1. amorphous HfO2 bearing 6.7 fluorine atoms per square nanometer, surface F atom (bonded to Hf, and to Mo of the adsorbate; 2.0 Å below the adsorbate-free surface's top heavy atom) beside intact adsorbed MoO2Cl2, coverage 0.84 per nm²: r2SCAN+rVV10 (remark: one small patch, and a learned potential made the glass; the surface is metastable, as it has a lower form; at best metastable, as a reacted form is lower) F–Hf bond length 2.12 Å, F–Mo bond length to the adsorbate 2.18 Å
2. amorphous Al2O3 on amorphous In3GaZn2O8, O atom (bonded to 3 Al at 1.77 to 1.81 Å; 2.7 Å from the defect's centre; 1.1 Å into the amorphous Al2O3 from the interface) at an O vacancy (charge +2; 1.1 Å into the amorphous In3GaZn2O8 from the interface) in a stack: r2SCAN ΔSCF on HSE06 geometries (remark: atoms' shifts narrowly missed their lab check; one small model of the interface; includes a wider rearrangement of the stack) O 1s XPS peak shift toward higher binding energy from the average position inside the amorphous Al2O3 before the defect is introduced 1.47 eV
3. amorphous InGaZnO_x (In/Ga/Zn molar ratio 1/1/4), O atom (bonded to 4 Zn; 3.16 Å from the defect) at interstitial H (charge +1; as a hydroxyl; nearest metals Zn at 2.4 Å, Zn at 2.4 Å, Zn at 2.5 Å, Zn at 2.7 Å and In at 2.7 Å): HSE06 on r2SCAN geometries (remark: such values missed their lab check; a learned potential made the glass; the sign means little, as η is near 1) oxygen-17 quadrupolar coupling C_Q 2.11 MHz
4. α-cristobalite SiO2(101) slab bearing 4.9 single silanols (≡Si-OH) per square nanometer of surface, band of the antisymmetric C-H stretch of CH3 bonded to N (the 3rd highest in wavenumber of 3 such; one mode per cell) at the reacting site after the step Hf-O-H* + SiH(NMe2)3 → Hf-O-SiH(NMe2)2* + HNMe2 (earlier: HfCl4 binds at O-H and loses Cl as HCl, then H2O replaces the grafted group's Cl with OH, releasing HCl (three times)), 1.6 nm² cell: PBEsol (remark: such values missed their lab check in r2SCAN+rVV10; the product may have lower forms) harmonic normal-mode frequency 2936 cm-1
5. Si in Fd-3m, No. 227, interstitial As at the 90° Shockley partial, Burgers vector 1/6⟨112⟩, line along ⟨110⟩, glide plane (111), core structure: glide set, with the double-period reconstruction, one defect per 15.4 Å of line: r2SCAN (remark: not checked against measurements) bulk defect level (+3/0) above Ev 0.16 eV, bulk defect level (0/-1) above Ev 0.51 eV
6. wurtzite Al0.67Sc0.33N with Hf on 8.33% of the cation sites and C on 8.33% of the anion sites, stress-free, one quasi-random Al28Sc16Hf4C4N44 cell, uniform polarization reversal through the layered hexagonal structure: r2SCAN+rVV10 volume per cation at the transition state 22.83 Å³, transition-state c/a ratio 1.263, calculated band gap (at the transition state) 0.94 eV
7. MIM capacitor with TiN(001) electrodes, amorphous HfO2 and amorphous SiO2 dielectrics and 1.7 added O per nm², N atom (bonded to 6 Ti at 2.07 to 2.12 Å; 3.0 Å from the defect's centre; 2.1 Å into the electrode from the electrode's outer plane against the amorphous HfO2) at an N vacancy (4.2 Å into the electrode from the electrode's outer plane against the amorphous HfO2) in a stack: LAK ΔSCF on r2SCAN geometries (remark: atoms' shifts narrowly missed their lab check; one small model of the interface; the stack has a lower, rebuilt form) N 1s core-level shift relative to the same atom in the defect-free structure 0.10 eV
8. nickel-containing [1-10] symmetric tilt boundary Σ11(332) in bcc molybdenum, substituting for Mo, 4.3 solute atoms per nm²: r2SCAN minimum Ni-Mo distance 2.44 Å, net Bader charge of the Ni solute atom -0.64 e, grain boundary expansion relative to the clean boundary, measured along the boundary normal -0.24 Å
9. cyclo[C(CC)CCHCHCH] adsorbed on Al/Ru-terminated RuAl(110): rev-vdW-DF2 net adsorbate charge (Bader partitioning of the electron density) -1.59 e, work function change upon adsorption at one adsorbate per 1.01 nm² -0.46 eV, largest harmonic frequency of the adsorbed species 3126 cm-1
10. H adsorbed on Cu(100), the most weakly bound atom of an adsorbed layer of 15.4 H atoms/nm² (9 per cell), with the others left on the surface, most stable site: rev-vdW-DF2 vertical position of H above the clean surface's outermost atoms 0.67 Å, nearest-neighbor H–Cu distance 1.86 Å, r(H···H) to the closest other H in the layer 2.55 Å, atoms-in-molecules (AIM) charge of hydrogen -0.24 e
11. zinc blende AlN co-doped with 4.17% B and 4.17% Gd on the cation sites, stress-free, one quasi-random Al44B2Gd2N48 cell: r2SCAN+rVV10 ECN of Al 4.0, mean bond distance of Al to its bonded neighbours 1.893 Å, ECN of Gd 4.0, mean bond distance of Gd to its bonded neighbours 2.197 Å, ECN of B 3.9, mean bond distance of B to its bonded neighbours 1.675 Å
12. amorphous Ga-Zn oxide (Ga:Zn = 1:1), O atom (bonded to 2 Ga and 1 Zn; 3.44 Å from the defect) at interstitial H (charge +1; as a hydroxyl; nearest metals Zn at 2.4 Å, Zn at 2.4 Å, Zn at 2.4 Å, Zn at 2.7 Å and Ga at 2.7 Å): r2SCAN (remark: such values missed their lab check; a learned potential made the glass) oxygen-17 quadrupolar coupling C_Q 5.67 MHz, quadrupole asymmetry parameter η 0.42
13. Ga DB (N_3 back-bonds) with added O, SiO2 on polar GaN, near-interface, 0.7 Å into the GaN from interface 1, the Ga face, (0001), of GaN against SiO2: HSE06 (remark: one site in one model; the passivant also bonds to other atoms) net spin magnetic moment in charge state 0 1 μ_B, shortest bond length of the O atom, to Ga, charge state 0 1.984 Å, IAO partial charge on O (charge state 0) -0.41 e, largest atomic Hirshfeld spin population, on O, charge state 0 0.80 μ_B
14. amorphous InGaO_x (In/Ga = 1/5), O atom (of a hydroxyl; neighbours Ga at 1.99 Å (which has 5 O), Ga at 1.99 Å (4 O), Ga at 2.03 Å (5 O); H at 0.998 Å; 1.0 Å from the defect) at an O vacancy with two H 4.2 and 7.2 Å away (charge +2; as one H on metal and a hydroxyl; the missing O was bonded to 3 Ga; the metals nearest to the vacant site are Ga at 1.9 Å, Ga at 2.2 Å, Ga at 2.3 Å, Ga at 3.0 Å and Ga at 3.0 Å): r2SCAN (remark: not checked against measurements; a learned potential made the glass; without the cell's charged background, about 0.2 eV higher per unit of positive charge; with the core hole its sign may differ) initial-state O 1s core-level binding energy shift relative to the O average in the defect-free film 1.61 eV, O 1s binding energy shift in the initial-state approximation, relative to the same atom without the defect 1.58 eV
15. Ti3SiC2 in P63/mmc, No. 194, Cd diffusion via vacancies, on Si's site, paired with a vacancy of Si: PBEsol on r2SCAN geometries (remark: not checked against measurements) Eb(solute–vacancy), with Eb > 0 for attraction -0.01 eV
16. H2F3⁻-mediated Si–N bond breaking in the Si(NH2)(OH)2-NHSiH3 cluster model of silicon nitride in water, 3 further explicit waters, etchant at 1 mol/L, associative path: r2SCAN-D4/SMD//B3LYP-D4 (remark: this method missed its lab check; the change with temperature is unreliable; probably overstates the barrier, as another protonated group would leave first; ωB97M-V's Si-N barriers are far below those from measured etch rates) per-bond log10 TST rate (rate in s⁻¹) for 1 M etchant at T = 80 °C 8.5
17. tetragonal SrTiO3 in I4/mcm, vanadium (V, which isn't a vacancy) on Ti's site, charge -1, spin 1, about C1 symmetry, nucleus: Ti with 6 O at 1.85 to 2.04 Å, 3.87 Å from the atom with the most spin: r2SCAN on HSE06 geometries (remark: hardly checked against measurements for such a metal; some of the distortion may be the host's own; in a test radical the isotropic part was over 25% off the all-electron value) ⁴⁷Ti Fermi contact term a_iso 0.85 MHz, ⁴⁷Ti anisotropic hyperfine coupling b (A∥ = a + 2b) -0.24 MHz
18. gaseous RhCp(CO)(SMe2), name: carbonyl(cyclopentadienyl)(dimethyl sulfide)rhodium: binary-encounter-Bethe (BEB) theory on G0W0 levels//ωB97X-D3(BJ) (remark: not checked against measurements) total electron-impact ionization cross section at 50 eV 32.2 Å², total electron-impact ionization cross section at 70 eV 33.7 Å², total electron-impact ionization cross section at 100 eV 32.7 Å², total electron-impact ionization cross section at 200 eV 25.9 Å², total electron-impact ionization cross section at 500 eV 15.2 Å², total electron-impact ionization cross section at 1000 eV 9.22 Å²
19. LaF3(0001), ligand transfer F* + GeCl4 → Cl* + GeFCl3, which hands Cl to a top La atom (originally bonded to 9 F), 1.33 nm² cell: r2SCAN+rVV10 (remark: other bonds change too) equilibrium length of the newly formed Cl-La bond in the optimized product structure 2.92 Å
20. the reaction Rh(CH2CHCHCH2)(Cp)* + O* → Rh(Cp)* + CH2CHCHCH2O* on Rh(111): harmonic transition-state theory on r2SCAN+rVV10//rev-vdW-DF2 (remark: the same calculation in rev-vdW-DF2 missed its lab check on barriers; an adsorbate's ring lies on the surface, and has nearly left its metal; DFT didn't follow the whole path; the slab's lower magnetic state isn't used) log10 of the forward rate coefficient in s⁻¹ per surface site at 200 °C, for unit coverages of the reactants -10.9, log10 of the forward rate coefficient in s⁻¹ per surface site at 300 °C, for unit coverages of the reactants -6.9, log10 of the forward rate coefficient in s⁻¹ per surface site at 400 °C, for unit coverages of the reactants -4.0
21. dissociation of adsorbed SiH3N(CH3)2 into adsorbed N(CH3)2 and SiH3 on the Co/Si-terminated CoSi(100) surface bearing 1.3 N,N'-diisopropylacetamidinate (iPr-amd) per nm², 1.56 nm² cell, iPr-amd: N,N'-diisopropylacetamidinate: RPBE//rev-vdW-DF2 (remark: the program warned about an electronic state; only an estimate, as no saddle converged) TS energy vs. gas-phase reactant 1.74 eV
22. wurtzite GaN with Mg on 16.7% of the cation sites and Ti on 16.7% of the cation sites, (0001) film at +2% biaxial strain, one quasi-random Ga32Mg8Ti8N48 cell, single domain: PBEsol (remark: not checked against measurements) C11 263 GPa, C12 106 GPa, C13 99 GPa, C33 230 GPa, C44 80 GPa
23. beryllium-doped ZrO2, antipolar orthorhombic phase (Pbca), 3.12% of cation sites doped, 1.56% of oxygen sites vacant as compensation, clamped to the polar phase's (111) plane at 0% biaxial strain, in its own lowest orientation, one quasi-random Zr31BeO63 cell: HSE06 on r2SCAN+rVV10 geometries (remark: not checked against measurements) energy difference from the polar Pca2_1 film, E − E_film(Pca2_1) -1.0 meV per formula unit
24. wurtzite AlN in P63mc, Ca on Al's site next to Sc on Al's site, charge +1, spin 1, about Cs symmetry, nucleus: Ca with 5 N at 2.18 to 2.75 Å, part of the defect, 2.22 Å from the atom with the most spin: r2SCAN on HSE06 geometries ⁴³Ca nuclear quadrupole coupling constant -3.21 MHz, Voronoi spin population of the atom 0.097 electrons